TM run on Al1 In1 N1 Sb1 (R3m) finished: DOS within ~0.2 eV of E_F = 0.409 states/eV per atom
r2SCAN+SOC run on LaPdAl (P-6m2), on the lattice of LaPdGa finished: DOS within ~0.2 eV of E_F = 0.787 states/eV per atom, average Fermi velocity = 4.483 10⁵ m/s
HSE run on TiNbRu₂ intermetallic (Cmcm) (remark: doubtful: the average over energy may be far from the value at the Fermi level itself, and can even change the other way) finished: DOS within ~0.2 eV of E_F = 0.562 states/eV per atom
optB88-vdW run on La₂AuO₂ (lanthanum gold oxide) (I4/mmm), using the Y₂AuO₂ cell parameters finished: DOS within ~0.2 eV of E_F = 0.350 states/eV per atom
optB88-vdW run on SnSi₂ (tin silicide) (Imma), -2.25% (001) biaxial strain finished: DOS within ~0.2 eV of E_F = 0.146 states/eV per atom
LDA run on ordered Ta₀.₅Nb₁.₅CP (P3m1) finished: DOS within ~0.2 eV of E_F = 0.332 states/eV per atom
HSE run on MnNi₇ intermetallic (Fm3̄m), -1.5% (001) biaxial strain (remark: doubtful: the cells may be in different spin or electronic states, so their differences needn't come from the stated change) finished: DOS within ~0.2 eV of E_F = 0.402 states/eV per atom, spin polarization near the Fermi level = -41.46 %, maximum local spin moment = 3.947 Bohr magnetons, energy relative to the unstrained structure = -0.172 meV per atom, half-trace of the in-plane stress tensor (compression negative) = -3.055 GPa
BLYP run on NiCu₃In₂ intermetallic (P3̄m1) finished: DOS within ~0.2 eV of E_F = 0.321 states/eV per atom